Computed values

r2SCAN+rVV10 gives Cr replacing Mo in TiTaWMo (F-43m, cubic) (sublattice concentration 1/8) a density of electronic states g(E) within roughly 0.4 eV on either side of the Fermi level of 1.075 states/eV per atom, a near-EF spin polarization of -2.24 %, a M_tot per cell of 2.504 μ_B and a maximum local spin moment of 2.811 μ_B.
DFT (r2SCAN) gives neutral antisite Mo on the W sublattice (next to 7 Mo and 1 W) in ordered W0.1875Mo0.8125 (Amm2, orthorhombic) (32 atoms/cell) a density of electronic states g(E) within roughly 0.4 eV on either side of the Fermi level of 0.601 states/eV per atom.
DFT (r2SCAN) predicts that neutral antisite Al on the Zr sublattice in ZrGaAl2 (I4/mmm, tetragonal) (36 atoms/cell) has a density of electronic states g(E) within roughly 0.4 eV on either side of the Fermi level of 0.296 states/eV per atom.
DFT (LDA) gives Ru replacing Ir in IrCoNi2Al4 (R-3m, rhombohedral) (sublattice concentration 1/4) a density of electronic states g(E) within roughly 0.4 eV on either side of the Fermi level of 0.560 states/eV per atom, a M_tot per cell of 0.009 μ_B and a maximum local spin moment of 0.002 μ_B.
HSEsol predicts that a neutral Pd-on-Ge antisite (4-fold site) in La2Pd4InGe3 (P-4m2) (30-atom cell) has a density of electronic states g(E) within roughly 0.4 eV on either side of the Fermi level of 0.508 states/eV per atom.
DFT (PBEsol) predicts that a neutral Pt vacancy in Ca2PtPd3Al4 (P-4m2, tetragonal) (40 atoms/cell) has a density of electronic states g(E) within roughly 0.4 eV on either side of the Fermi level of 0.456 states/eV per atom.
DFT (r2SCAN) gives a neutral Mo vacancy in TiMoPd6 (Pmm2) (32-atom cell) a density of electronic states g(E) within roughly 0.4 eV on either side of the Fermi level of 0.620 states/eV per atom.
DFT (PBEsol) gives Pb replacing Bi in Pd6CuBi (P4/mmm, tetragonal) (sublattice concentration 1/4) a density of electronic states g(E) within roughly 0.4 eV on either side of the Fermi level of 0.925 states/eV per atom.
r2SCAN+SOC predicts that a neutral Nb vacancy in Nb3Mo5 (Im-3m, cubic) (32 atoms/cell) has a density of electronic states g(E) within roughly 0.4 eV on either side of the Fermi level of 0.674 states/eV per atom.
DFT (PBEsol) gives Pd3Au7 (C2/m, monoclinic) a density of electronic states g(E) within roughly 0.4 eV on either side of the Fermi level of 0.405 states/eV per atom, a polycrystalline shear modulus in the Voigt-Reuss-Hill approximation of 40.71 GPa, a VRH-averaged elastic modulus E of 113.8 GPa and a ν_VRH of 0.397.
BEEF-vdW gives Li replacing Au (site 2 of 2) in MgAu6Ag (P-6m2, hexagonal) (sublattice concentration 1/18) a density of electronic states g(E) within roughly 0.4 eV on either side of the Fermi level of 0.284 states/eV per atom.
DFT (PBEsol) predicts that Cr replacing Pt in fluorite-type PtSn2 (sublattice concentration 1/8) has a density of electronic states g(E) within roughly 0.4 eV on either side of the Fermi level of 0.353 states/eV per atom, a M_tot per cell of 3.067 μ_B and a maximum local spin moment of 2.571 μ_B.
DFT (PBEsol) gives Fe replacing Mn (12-fold site) in Mn2Ge (I4/mmm, tetragonal) (25% Fe substitution) a density of electronic states g(E) within roughly 0.4 eV on either side of the Fermi level of 0.802 states/eV per atom, a near-EF spin polarization of 1.92 %, a M_tot per cell of 8.839 μ_B and a maximum local spin moment of 2.546 μ_B.
hybrid DFT (HSE06) gives Mo4Cr3 (I4/mmm, tetragonal) a density of electronic states g(E) within roughly 0.4 eV on either side of the Fermi level of 0.501 states/eV per atom.
DFT (r2SCAN) predicts that neutral antisite Mg on the Ag sublattice in Mg4Ag3 (R-3, rhombohedral) (28 atoms/cell) (remark: doubtful) has a density of electronic states g(E) within roughly 0.4 eV on either side of the Fermi level of 0.304 states/eV per atom.
DFT (LDA) gives Si substituting for Ge in Sc3GeTe2 (C2/c) (1 in 6) a density of electronic states g(E) within roughly 0.4 eV on either side of the Fermi level of 0.420 states/eV per atom.